Simulation summary

YPtAs (P6₃/mmc) (spin polarisation off) was studied in r2SCAN, where its cell volume per atom equals 20.2 Å^3/atom.
potassium germanium tribromide (KGeBr₃) (P2₁3) was studied in r2SCAN+rVV10, where its cell volume per atom equals 36.2 Å^3/atom.